First-principles data

| formula | symmetry | system | theory | remark | result |
|---|---|---|---|---|---|
| Rb2HOCl | P21/m | - | r2SCAN+D3(BJ)-ATM | - | volume 24 Å^3/atom |
| PtO2F | C2221 | - | DFT (r2SCAN) | doubtful: two programs disagree under PBEsol | volume 14 Å^3/atom |
| Ga5N3As2 | R3m | - | DFT (r2SCAN) | without LO-TO splitting | highest phonon wavenumber at q = 0 (without LO–TO splitting) 644 cm^-1 |
| MoN2F4 | P-1 | +1.6% uniaxial deformation along [100] | LDA+SOC | - | magnetic moment per atom 0.3 μ_B/atom |
| MgCd2Zn2O5 | R3m | - | DFT (PBEsol) | - | formation enthalpy -1.5 eV/atom |
| Ag2Pb2Se3 | C2/m | - | DFT (PBEsol) | - | volume 25 Å^3/atom |
| HfZrZnGa | F222 | - | SOGGA | - | electronic density of states near the Fermi level (within about 0.4 eV) 0.653 states/eV per atom |
| Mg2Rh | P-3m1 | - | PET-OMat-S (machine-learned potential) | - | formation enthalpy -0.4 eV/atom |
| Ga2SbB2P5 | Cm | - | DFT (r2SCAN) | - | theoretical energy band gap 0.5 eV |
| Ca4N2ClI | P-6m2 | -2% uniaxial strain along [11-20] | evGW@r2SCAN | - | theoretical minimum vertical band gap 4.183 eV |
| Hf2WS3Se3 | P3m1 | - | rVV10 | - | C44 13.70 GPa; Hill-averaged Poisson ratio 0.230 |
| ScInAl2N4 | P-4m2 | at 7.5 GPa | DD-r2SCANH | - | theoretical energy band gap 3.8 eV |